formula  symmetry  method  result  experiment
Bi6Cu3S10I  Pnma  r²SCANh  theoretical least direct gap 1.34 eV  -
gamma-TiAl  -  r2SCAN  isotropic Poisson's ratio 0.227; elastic constant C11 206 GPa; elastic constant C12 62.4 GPa; elastic constant C13 80.6 GPa; elastic constant C33 169 GPa; elastic constant C66 49.3 GPa  TiAl (γ, P4/mmm): Poisson's ratio 0.238